Calculations on Ge4S3Se (space group I4/mmm) with r2SCAN50+SOC yield a calculated Eg (direct) of 1.235 eV.
Calculations on TaNiIr2 (space group I-4m2, No. 119) with DFT (r2SCAN) yield a lowest Γ-point phonon frequency excluding acoustic modes (imaginary reported as negative) of 99.89 cm⁻¹.
Calculations on InGaAl2As2Sb2 (space group P2, No. 3) with MS2 yield an atomic volume of 27.1 Å³/atom.
With optB88-vdW, we obtain for TaZr2Se6 (space group P-3m1) a density of states N(E) averaged over approximately EF ± 0.2 eV of 0.342 states/eV per atom.
Calculations on CaMg2N2O8 (space group P-3, No. 147) with AM05 yield an atomic volume of 11.9 Å³/atom.
With rVV10, we obtain for Na2PtI6 (space group R-3) a ΔEf of -0.99 eV atom⁻¹.
Calculations on Cd5ZnSe2S2Te2 (space group Cm, No. 8) with rev-vdW-DF2 yield an effective mass of electrons of 0.06 m0.
Calculations on VSeCl (space group C2/m, No. 12) (on the lattice of VSCl) with TM yield a density of states N(E) averaged over approximately EF ± 0.2 eV of 0.435 states/eV per atom, a degree of spin polarisation around EF of -39.62 % and a highest spin magnetic moment among all atomic sites of 0.399 μ_B.